1. MgPd$_{2}$Cu [Fm$\bar{3}$m], (110) surface plane, MgPd$_{2}$Cu termination above MgPd$_{2}$Cu: r²SCAN surface energy 1.42 J/m2